Simulation summary

## YZnSn [P63/mmc], +1% biaxial strain in the (0001) plane, other dimensions held
AM05 results
D(E) averaged from about 0.2 eV below to about 0.2 eV above E_F: 0.481 states/eV per atom

## L12 VCo3
GGA-PBEsol results
D(E) averaged from about 0.2 eV below to about 0.2 eV above E_F: 0.812 states/eV per atom
mean carrier speed at the Fermi energy: 2.860 10⁵ m/s

## distrontium copper trioxide [No. 71], (100) plane strained biaxially by +3%, remaining dimensions unchanged
r²SCAN results
D(E) averaged from about 0.2 eV below to about 0.2 eV above E_F: 0.122 states/eV per atom
strain energy: 21.76 meV per atom
mean in-plane stress (negative in compression): 7.663 GPa

## B20 manganese silicide [No. 198]
r²SCAN results
D(E) averaged from about 0.2 eV below to about 0.2 eV above E_F: 0.275 states/eV per atom
spin polarization near the Fermi level: -48.30 %
largest local magnetic moment (spin contribution): 2.237 μB
experiment: ordered moment = 0.4 μB (B20, for Mn, approximate, low-temperature helical phase)

## Zr3Ni4Zn2 [No. 12]
r²SCAN+rVV10 results
D(E) averaged from about 0.2 eV below to about 0.2 eV above E_F: 0.657 states/eV per atom

## Y2Ir4InGe3 [P-4m2]
HSEsol results
D(E) averaged from about 0.2 eV below to about 0.2 eV above E_F: 0.457 states/eV per atom

## AgAuO2 [Cmcm]
GGA-PBEsol results
D(E) averaged from about 0.2 eV below to about 0.2 eV above E_F: 0.155 states/eV per atom

## Ti2Ni2Au [P4/mbm]
OFR2 results
D(E) averaged from about 0.2 eV below to about 0.2 eV above E_F: 0.619 states/eV per atom

## vanadium(IV) telluride [No. 160], at 0.5 GPa
MS-B86bl results
D(E) averaged from about 0.2 eV below to about 0.2 eV above E_F: 0.314 states/eV per atom
mean carrier speed at the Fermi energy: 2.070 10⁵ m/s
spin polarization near the Fermi level: 11.64 %
largest local magnetic moment (spin contribution): 1.121 μB

## Hf4Mn [No. 87], in the Ta4Mn lattice
r²SCAN+rVV10 results
D(E) averaged from about 0.2 eV below to about 0.2 eV above E_F: 0.827 states/eV per atom

## Mo2FeB2 [P4/mbm], +2.4% biaxial strain in the (110) plane
WC results
D(E) averaged from about 0.2 eV below to about 0.2 eV above E_F: 0.561 states/eV per atom
spin polarization near the Fermi level: -28.47 %
largest local magnetic moment (spin contribution): 1.755 μB

## zinc diphosphide [No. 160]
r²SCAN results
D(E) averaged from about 0.2 eV below to about 0.2 eV above E_F: 0.305 states/eV per atom
mean carrier speed at the Fermi energy: 9.735 10⁵ m/s

## PtAgCuAl [Pmmm], +1.5% shear strain between [010] and [100]
MGGAC results
D(E) averaged from about 0.2 eV below to about 0.2 eV above E_F: 0.350 states/eV per atom
mean carrier speed at the Fermi energy: 7.575 10⁵ m/s

## Fr2AgCl6 [No. 225]
r²SCAN results
D(E) averaged from about 0.2 eV below to about 0.2 eV above E_F: 0.627 states/eV per atom

## Hg2Mg2S3Te [No. 99], in the Hg2Cd2S3Te lattice
PBEsol+D3(BJ) results
D(E) averaged from about 0.2 eV below to about 0.2 eV above E_F: 0.182 states/eV per atom

## FeIr4Cd3 [No. 123]
WC results
D(E) averaged from about 0.2 eV below to about 0.2 eV above E_F: 0.808 states/eV per atom
spin polarization near the Fermi level: 22.37 %
largest local magnetic moment (spin contribution): 3.107 μB

## Fe3RhSi4 [R3]
MN15-L results
D(E) averaged from about 0.2 eV below to about 0.2 eV above E_F: 0.468 states/eV per atom
spin polarization near the Fermi level: -43.27 %
largest local magnetic moment (spin contribution): 1.691 μB

## Hf2CrMn3 [R-3m]
AM05 results
D(E) averaged from about 0.2 eV below to about 0.2 eV above E_F: 0.983 states/eV per atom
spin polarization near the Fermi level: 35.64 %
largest local magnetic moment (spin contribution): 0.915 μB

## NiAg2Cu2Al5 [No. 8]
GGA-PBEsol results
D(E) averaged from about 0.2 eV below to about 0.2 eV above E_F: 0.239 states/eV per atom

## Ti3HfC4 [No. 65], biaxial ε_∥ = -3%, (001) plane
GGA-PBEsol results
D(E) averaged from about 0.2 eV below to about 0.2 eV above E_F: 0.149 states/eV per atom
strain energy: 36.24 meV per atom
mean in-plane stress (negative in compression): -19.08 GPa

## CoPt [No. 129]
GGA-PBEsol results
D(E) averaged from about 0.2 eV below to about 0.2 eV above E_F: 1.012 states/eV per atom
mean carrier speed at the Fermi energy: 3.721 10⁵ m/s
spin polarization near the Fermi level: -49.57 %
isotropic shear modulus μ (Hill approximation): 114.6 GPa
polycrystalline Young's modulus (Hill): 299.5 GPa
elastic modulus C11: 467.3 GPa
experiment: CoPt (phase not stated): Young's modulus = 196.13 GPa (tempered after quenching, partly ordered)

## HfMnC [No. 189], biaxial ε_∥ = -1.6%, (0001) plane
revTPSS results
D(E) averaged from about 0.2 eV below to about 0.2 eV above E_F: 0.551 states/eV per atom

## TiVO4 [No. 119], biaxial ε_∥ = +1.5%, (001) plane
LAK results
D(E) averaged from about 0.2 eV below to about 0.2 eV above E_F: 0.546 states/eV per atom
spin polarization near the Fermi level: 100 %
largest local magnetic moment (spin contribution): 1.054 μB

## WNi5Al4 [No. 123], biaxial ε_∥ = +3%, (001) plane
v2-sregTM results
D(E) averaged from about 0.2 eV below to about 0.2 eV above E_F: 0.632 states/eV per atom

## C11b Cr2Al, at 6 GPa
LDA results
D(E) averaged from about 0.2 eV below to about 0.2 eV above E_F: 0.850 states/eV per atom
mean carrier speed at the Fermi energy: 2.757 10⁵ m/s

## CsCl-type RhHf
WC results
D(E) averaged from about 0.2 eV below to about 0.2 eV above E_F: 0.903 states/eV per atom
mean carrier speed at the Fermi energy: 5.598 10⁵ m/s

## Si2Ge3C [No. 8]
AM05 results
D(E) averaged from about 0.2 eV below to about 0.2 eV above E_F: 0.077 states/eV per atom

## U2Ir2Ga [No. 127]
WC results
D(E) averaged from about 0.2 eV below to about 0.2 eV above E_F: 1.855 states/eV per atom
spin polarization near the Fermi level: 38.10 %
largest local magnetic moment (spin contribution): 0.481 μB

## Ba2MnSeO6 [No. 123]
HSE results
remark: not the ground state
D(E) averaged from about 0.2 eV below to about 0.2 eV above E_F: 0.083 states/eV per atom
spin polarization near the Fermi level: 24.86 %
largest local magnetic moment (spin contribution): 3.556 μB

## NaSn2As2 [No. 166], uniaxial strain ε = +1.5% along [1-100]
r²SCAN results
remark: doubtful: this method may have relaxed the cell to another structure than the given one
D(E) averaged from about 0.2 eV below to about 0.2 eV above E_F: 0.202 states/eV per atom
strain energy: -0.439 meV per atom
axial stress under uniaxial loading (tensile positive): 0.070 GPa

## CoCrF6 [No. 148]
GGA-PBEsol results
D(E) averaged from about 0.2 eV below to about 0.2 eV above E_F: 0.730 states/eV per atom
spin polarization near the Fermi level: -100 %
largest local magnetic moment (spin contribution): 2.864 μB

## PdTaF6 [No. 225]
SOGGA results
remark: doubtful: the average over energy may be far from the value at the Fermi level itself, and can even change the other way
D(E) averaged from about 0.2 eV below to about 0.2 eV above E_F: 1.006 states/eV per atom